Computed values

At the optB88-vdW//r2SCAN+rVV10 level, an inhibitor layer of octylphosphonic acid (bound by OctPO3H2 → PC8H18O3* + ½ H2) on bare W(110) (1.48 nm² cell) (remark: r2SCAN+rVV10 missed its lab check on layers' densities and losses; its electronic state is in doubt) shows a saturation packing density, limited by available sites or by a loss of over 2.0 eV in energy gain relative to the first molecule of 5.4 molecules per nm².
At the LAK on r2SCAN geometries level, an In atom (bonded to 6 O; 3.89 Å from the defect) at an O vacancy holding one H (charge -1; as H on metal; the missing O was bonded to 2 In and 1 Ga; nearest metals In at 1.8 Å, In at 2.2 Å, Ga at 2.9 Å, Ga at 3.2 Å and Ga at 3.2 Å) in amorphous In-Ga-O with In:Ga = 2:1 (remark: such values missed their lab check, which had only other elements; a learned potential made the glass; it may ionize in a larger cell; metals trap two of the electrons, and in HSE06 such forms are almost never as stable as charge +1; the sign means little, as η is near 1) shows a ¹¹⁵In quadrupole coupling C_Q (eQV_zz/h) of 43 MHz.